First-principles data

PBEsol run on In2ZrI6 (R-3, No. 148) finished: electron effective mass m* = 1.43 m0
LDA run on Li5PO (P4/mmm, No. 123) finished: electron effective mass m* = 0.49 m0
HSE06 run on LT-TiPtGe, +2.4% shear deformation between [001] and [110] (remark: doubtful: the result may have an error that comes from the set-up or the analysis) finished: electron effective mass m* = 1.75 m0
r2SCAN run on Rb2CdPb (Cmcm, No. 63) (remark: doubtful: the gap is so narrow that the bands may be inverted) finished: electron effective mass m* = 0.65 m0
HSE06 run on NaAgTlAlS4 (I-4, No. 82), at the lattice parameters of CuAgTlAlS4 finished: electron effective mass m* = 0.31 m0
LDA run on NaCu2VS4 (P-42m, No. 111), [110] axis strained uniaxially by -1.2% finished: electron effective mass m* = 2.57 m0
LDA run on Zn8SeTe7 (Pmm2, No. 25) finished: electron effective mass m* = 0.07 m0
PBEsol run on In3Al4P4As3 (R3m), at 4.5 GPa finished: electron effective mass m* = 0.34 m0
WC run on Mg8SeTe7 (Fmm2, No. 42), (100) biaxial strain, ε = +0.75% finished: electron effective mass m* = 0.17 m0
rev-vdW-DF2 run on TiSnPtS6 (P3m1, No. 156), at the lattice parameters of ZrSnPtS6 (remark: doubtful: the gap is so narrow that the bands may be inverted) finished: electron effective mass m* = 0.99 m0
PBEsol run on LiNbO3-type ZnSnO3 finished: electron effective mass m* = 0.19 m0
BLYP run on corundum-type In2O3 (R-3c), +2.25% shear strain between [1-100] and [11-20] finished: electron effective mass m* = 0.10 m0 [experiment: unstrained In2O3 (cubic, Ia-3): electron mass = 0.3 m_e]
r2SCAN+SOC run on RbKPb2Sb2 (P3m1, No. 156) (remark: doubtful: the gap is so narrow that the bands may be inverted) finished: electron effective mass m* = 0.20 m0
PBEsol+D3 run on CTe2 (P42/mnm, No. 136) (remark: doubtful: the gap is so narrow that the bands may be inverted) finished: electron effective mass m* = 0.47 m0
AM05 run on K2PbMo2O8 (R-3m) (remark: doubtful) finished: electron effective mass m* = 1.45 m0
LDA run on MgHg2Zn2Se5 (C2221, No. 20) finished: electron effective mass m* = 0.04 m0
LDA run on Ge4SeTe3 (Pm, No. 6), [100] axis strained uniaxially by +1.6% (remark: doubtful: the gap is so narrow that the bands may be inverted) finished: electron effective mass m* = 0.35 m0
LDA run on Ag3SO4F (P-43m, No. 215), (001) biaxial strain, ε = -1.2% finished: electron effective mass m* = 0.40 m0
LDA run on cubic BaTiO3 (Pm-3m, No. 221), at p = 16 GPa finished: electron effective mass m* = 0.51 m0 [experiment: BaTiO3 (P4mm) at ambient pressure: electron mass = 6.5 m_e]
r2SCAN run on Cs2PbHgCl6 (Fm-3m, No. 225), [111] axis strained uniaxially by -1.2% (remark: doubtful) finished: electron effective mass m* = 0.29 m0
PBEsol run on Rb2TeO4 (I4/mmm) finished: electron effective mass m* = 0.67 m0
vdW-DF2 run on SiCl2F3I (Cmce, No. 64), at p = 0.5 GPa finished: electron effective mass m* = 1.44 m0
r2SCAN+D3(BJ) run on Zn2Al2S2Se3 (P-3m1, No. 164) finished: electron effective mass m* = 0.30 m0
GLLB-SC run on BeMg3S4 (I-42m, No. 121) finished: electron effective mass m* = 0.46 m0
r2SCAN+rVV10+SOC run on C18H14O2Se2 (P-1, No. 2), (010) biaxial strain, ε = -1.5% (remark: doubtful) finished: electron effective mass m* = 1.03 m0
r2SCAN run on Mg2HfGeO6 (R3, No. 146), [0001] axis strained uniaxially by +2.4% finished: electron effective mass m* = 0.48 m0
mBJ run on Rb3TcO4 (I-42m, No. 121), [100] axis strained uniaxially by +2% finished: electron effective mass m* = 3.35 m0
HSE06+D3 run on SiBr4 (I-43m, No. 217), at p = 1 GPa (remark: doubtful: two programs disagree under rev-vdW-DF2) finished: electron effective mass m* = 1.03 m0
PBEsol run on Pb5S2SeTe2 (C2/m, No. 12) (remark: doubtful) finished: electron effective mass m* = 0.12 m0
HSE06 run on CsNa2Bi (Fm-3m, No. 225), at the lattice parameters of CsNa2Sb finished: electron effective mass m* = 0.06 m0
r2SCAN run on MgZnPbCrO6 (R3) (remark: doubtful) finished: electron effective mass m* = 2.21 m0
AM05 run on B4SbAsP2 (Pm, No. 6), +1.5% shear deformation between [010] and [001] (remark: doubtful: the gap is so narrow that the bands may be inverted) finished: electron effective mass m* = 0.31 m0